Calculated properties

PBEsol gives Ge_{Au}^× in Au2Ba3Ge4 (C2/m) (27 atoms per supercell, pure elements as reference) a formation energy of 0.35 eV.

PBEsol gives a film with its surfaces parallel to the (110) planes of BiRb3 (~10 Å thick, outermost Rb replaced by Na) (remark: doubtful) a vacuum work function of 3.07 eV.

HSE06 predicts that Ga_{As}^× (next to 1 Al and 3 Ga) in Al4Ga2As3Sb3 (P3m1) (48 atoms per supercell, pure elements as reference) (remark: doubtful: it includes the strain energy of another functional's geometry) has a formation energy of 2.58 eV.

PBEsol predicts that Au_{Mg} in MgCa3O4 (Pmmm) (1 out of 4) has a substitution energy E_sub of 5.42 eV.

SevenNet-0 (machine-learned potential) gives a (010)-oriented GaInB2As4 surface (P1) (t_film = 9.2 Å) an E_surf of 0.35 J/m2.

PBEsol gives a (010)-oriented Al3NiY surface (Pnma) (t_film = 8.0 Å) an E_surf of 1.65 J/m2.

r2SCAN predicts that Ga substituting for Zn in AuCu2Zn (P4/mmm) (1 in 8) has a substitution energy E_sub of 0.13 eV.

HSE06 predicts that HgCd3SeS3 (Amm2) has a calculated band gap of 1.28 eV.

HSE06 predicts that v_{Nb}^× in NbAg2LiSe4 (P-42m) (simulation box of 32 atoms) has a calculated maximum gap around the Fermi energy of 0.915 eV, a calculated HOMO-LUMO gap of 0.420 eV, a total spin magnetic moment of the cell of 1 Bohr magnetons and a largest on-site spin moment of 0.122 Bohr magnetons.

r2SCAN predicts that a (100)-oriented Ga2Rh2Sr surface (P4/nmm) (t_film = 6.5 Å) has a ⟨dNN⟩ of 2.580 Å, a distance between the top and bottom atomic planes of the slab of 4.373 Å and a shortest interatomic distance of 2.418 Å.

r2SCAN gives a (101)-oriented AgZr5 surface (P4/mmm) (t_film = 6.1 Å) a mean density of states in a window of roughly ±0.2 eV centred on EF of 1.387 states/eV per atom.

PBEsol predicts that Ni_{Al} (13-fold site) in Al4PdIr2La (R-3m) (1 out of 16) has a mean density of states in a window of roughly ±0.4 eV centred on EF of 0.444 states/eV per atom.